First-principles data

At the PET-OMat-S (machine-learned potential) level, a substitutional Ga impurity at the Zn site (site 2 of 3) in ordered SrZn2In0.5Al1.5 (space group C222) (1 in 12) shows a ΔE_sub of -0.34 eV. At the GGA-PBEsol level, ordered CuGa0.5Al0.5SSe (space group C2) shows a computed widest DOS gap near the Fermi level E_F of 0.863 eV and a computed energy gap between occupied and unoccupied states of 0.863 eV. According to r²SCAN+D3(BJ)-ATM, a substitutional Se impurity at the S site in 1T-niobium(IV) sulfide (1 in 18) has a density of states within about 0.4 eV of the Fermi energy of 0.520 states/eV per atom. According to HSE, a substitutional Rb impurity at the K site in potassium iododichloride (space group P6_3/mmc) (1 in 8) (remark: doubtful: it includes the strain energy of another functional's geometry) has a ΔE_sub of -0.03 eV. At the HSE level, a (100) surface slab of RuSi2Ti2 (about 9 Å thick (on the ordered crystal's own axes), with Ta for the outermost Ti) shows a density of states within about 0.2 eV of the Fermi energy of 0.318 states/eV per atom. According to HSE, Au2GaTi (space group P4/mmm) has a density of states within about 0.4 eV of the Fermi energy of 0.401 states/eV per atom, a spin polarisation of the electronic states near the Fermi level of 9.31 % and a largest atomic spin magnetic moment of 0.913 μ_B. According to optPBE-vdW, Ba3CaMg4Bi8 (space group I4mm) has an energy relative to the composition-weighted average of BaMgBi2 and CaMgBi2 in their P4/nmm forms of 6.537 meV/atom. According to HSE, a neutral Se-site vacancy (site 1 of 3) in ordered Mg0.375Zn0.625S0.625Se0.375 (space group P3m1) (64-atom cell) has a computed widest DOS gap near the Fermi level E_F of 2.300 eV and a computed energy gap between occupied and unoccupied states of 2.300 eV. At the optB88-vdW level, a substitutional P impurity at the S site (site 1 of 4) in S8Sn3Ta (space group P2/m) (1 in 16) shows a density of states within about 0.4 eV of the Fermi energy of 0.331 states/eV per atom. At the GGA-PBEsol level, InGa2Al3Sb2P4 (space group P1) shows a formation enthalpy of -0.29 eV per atom. According to GGA-PBEsol, a (100) surface slab of CoPt2Zr (about 8 Å thick ({110} on the underlying tetragonal axes), with Fe for the outermost Co) has a nearest-neighbor distance averaged over all atoms of 2.665 Å, a vertical distance between the top and bottom atoms of 6.092 Å and a nearest-neighbor distance between a substituted site and the rest of the film of 2.694 Å. According to SevenNet-l3i5 (machine-learned potential), MoNi3 (space group P63/mmc) has a G_VRH of 39.81 GPa, a Hill-averaged Young's modulus of 112.8 GPa, an elastic constant C11 of 272.7 GPa, an elastic constant C12 of 227.1 GPa, an elastic constant C13 of 169.3 GPa and an elastic constant C33 of 371.8 GPa. According to r²SCAN, a sheet of NiPSe3 (space group C2/m) (2 layers) (remark: not the ground state) has a CBM depth below vacuum of 4.70 eV. At the N12 level, the (100) face of Al11Cu (space group C2/m) (7.2 Å film) shows an electron work function of 3.74 eV. At the LDA level, Ga substituting for Sn in CaZnSn (space group F-43m) (1 in 8) shows a ΔE_sub of 0.71 eV. At the PET-OMat-S (machine-learned potential) level, Al4Pu (space group Imma) (remark: not the ground state) shows a formation enthalpy of -0.29 eV per atom. Experiment gives it a formation enthalpy of -34.4 kcal/mol (298 K).